DFT results

TlF3 (space group No. 62), (100) face, 8.8 Å thick layer
functional: DFT-PBEsol
valence band maximum below the vacuum level: 8.34 eV

ordered Cd0.4Hg0.4Zn0.2Te (space group No. 119), (100) face, 9.1 Å thick layer
functional: DFT-HSE06
valence band maximum below the vacuum level: 5.51 eV